Simulation summary

Task: estimate the HSE06-D3(BJ)//r2SCAN+rVV10 result for the etch step (*O)3SiF + HF(g) + H2O(g) → (*O)2SiF2 + *OH + H2O(g) (HF breaking the Si-O back bond, with H2O as the proton's relay) on α-cristobalite SiO2(101) with 4.9 single silanols per nm² (1.63 nm² cell) (remark: not checked against measurements).
Answer: co-adsorption energy of both molecules before reaction (negative if bound) -1.26 eV, reaction energy (from the separated reactants to the separated products) 0.22 eV, reaction energy (from the separated reactants to the separated products, at the best site found) -0.32 eV and reaction energy (from the separated reactants to the adsorbed products, before desorption) -0.28 eV

Q: What does r2SCAN + transition-state theory give for a-InGaZnO₄:H_i (number of atoms: 168, sample index: 6) (remark: a learned potential made the glass; not checked against measurements)?
A: The ratio of the proton's diffusivity to the deuteron's (at 100 °C) is 2.0, the ratio of the proton's diffusivity to the deuteron's (at 200 °C) is 1.7, the ratio of the proton's diffusivity to the deuteron's (at 300 °C) is 1.6 and the ratio of the proton's diffusivity to the deuteron's (at 400 °C) is 1.5.